## Cr at the coincidence interface of Cu(111) with Ru(0001), substituting on the most open Cu site, one solute atom per 0.72 nm², matched at 13:12 surface cells, rotated by 16.1°, Ru strained by -2.7% and -2.7%
DFT-r2SCAN results
remark: not checked against measurements; an idealized interface, with no sites tried inside the Ru
segregation energy from a substitutional site in bulk Cu (negative if bound): -0.27 eV